Simulation summary

Al₆Pt₂Fe₃Mn [#107] by PBEsol -> magnetic moment 0.20 μB/atom
MnPdCaGe₂(100) slab [#119], 8.3-Å-thick slab by r²SCAN -> magnetic moment 0.73 μB/atom
IrNiO4 [P2/c], (001) surface, 10.0 Å film by LDA -> magnetic moment 0.10 μB/atom
In₃PtPd₂Ti₃ [#189] by LDA -> magnetic moment 0.00 μB/atom
AlB₂ (aluminum diboride), slab model of the (10-11) surface, roughly 10 Å in thickness, outermost Al sites occupied by Mn by HSE06 -> magnetic moment 0.47 μB/atom
xenotime-type holmium arsenate(110) slab, 5.0-Å-thick slab by PBEsol -> magnetic moment 0.67 μB/atom
Co₅Mn(101) slab [#123], 11.9-Å-thick slab by HSE06 (remark: doubtful) -> magnetic moment 2.20 μB/atom
CrFrSe₂(11-20) slab [#166], 5.8-Å-thick slab by PBEsol -> magnetic moment 0.75 μB/atom